r²SCAN+D3(BJ) gives monoclinic Mo1 Se4 Zr1 in Cm a density of states within about 0.2 eV of the Fermi level of 0.502 states/eV per atom.
HSE06 gives B1 InAs a density of states within about 0.2 eV of the Fermi level of 0.461 states/eV per atom and a mean Fermi velocity of 9.643 10⁵ m/s.
r2SCAN predicts that tetragonal Al3 Co4 Nb1 in I4/mmm (+1% biaxial strain parallel to (001)) has a density of states within about 0.2 eV of the Fermi level of 0.307 states/eV per atom, a spin polarisation near the Fermi level of 45.99 %, a largest spin moment on one atom of 0.766 μB, an energy relative to the unstrained cell of 2.411 meV/atom and a mean in-plane stress, positive in tension of 3.303 GPa.
r2SCAN predicts that LaAgIn5 in P4/mmm (-2.25% biaxial strain in the (001) plane, other dimensions held) (remark: doubtful) has a density of states within about 0.2 eV of the Fermi level of 0.387 states/eV per atom.
SCAN gives HfPd2NiGe2 in P-4m2 a density of states within about 0.2 eV of the Fermi level of 0.648 states/eV per atom.
r2SCAN gives tetragonal Mo1 N4 Zr4 in I4/m (+0.75% biaxial strain parallel to (001)) a density of states within about 0.2 eV of the Fermi level of 0.222 states/eV per atom, an energy relative to the unstrained cell of 2.462 meV/atom and a mean in-plane stress, positive in tension of 4.232 GPa.
PBEsol gives orthorhombic Au1 Cu1 Pd4 Sn2 in Pmmm a density of states within about 0.2 eV of the Fermi level of 0.579 states/eV per atom, a shear modulus (Hill average) of 36.29 GPa, a Young's modulus (Hill average) of 101.3 GPa, a Poisson's ratio (Hill average) of 0.396, a longitudinal speed of sound in a polycrystal of 4.166 km/s and a transverse speed of sound in a polycrystal of 1.731 km/s.
r2SCAN gives monoclinic ordered AgTaSe2.5S0.5 in Cm a density of states within about 0.2 eV of the Fermi level of 0.027 states/eV per atom.
PBEsol predicts that tetragonal Ga1 Ge1 Mn1 in P4/nmm (ε_biax = +2% in the (001) plane, all other strains zero) has a density of states within about 0.2 eV of the Fermi level of 0.705 states/eV per atom, a spin polarisation near the Fermi level of -53.98 %, a largest spin moment on one atom of 1.734 μB and a mean in-plane stress, positive in tension of 5.555 GPa. In the lab, unstrained Ga1 Ge1 Mn1 (Cu2Sb type, P4/nmm) shows an ordered moment of 1.66 μB (for Mn, M(I) site).
PBEsol gives Ni4Cu3 in I4/mmm a density of states within about 0.2 eV of the Fermi level of 1.133 states/eV per atom, a spin polarisation near the Fermi level of -58.04 % and a largest spin moment on one atom of 0.401 μB.
HLE17 gives tetragonal Co1 Mn4 Ta5 in P4/mmm a density of states within about 0.2 eV of the Fermi level of 0.893 states/eV per atom, a spin polarisation near the Fermi level of 16.23 % and a largest spin moment on one atom of 2.497 μB.
MS1 predicts that Cr3Si-type Nb3Al (pressurized to 1.5 GPa) has a density of states within about 0.2 eV of the Fermi level of 1.476 states/eV per atom.
r2SCAN predicts that rhombohedral Sn1 Te5 Zn4 in R-3m has a density of states within about 0.2 eV of the Fermi level of 0.139 states/eV per atom.
HISS predicts that PtCoO2 in R-3m (+1.12% shear strain between [1-100] and [0001]) has a density of states within about 0.2 eV of the Fermi level of 0.053 states/eV per atom, an energy relative to the unstrained cell of 0.383 meV/atom and a shear stress of 1.081 GPa.
r2SCAN gives UIrGa5 in P4/mmm (+1% uniaxial strain along [100]) a density of states within about 0.2 eV of the Fermi level of 0.424 states/eV per atom, an energy relative to the unstrained cell of 1.173 meV/atom and a uniaxial stress, positive in tension of 2.095 GPa.
HISS predicts that hexagonal Ni7 Pd1 in P-6m2 has a density of states within about 0.2 eV of the Fermi level of 0.254 states/eV per atom, a spin polarisation near the Fermi level of -25.70 % and a largest spin moment on one atom of 0.943 μB.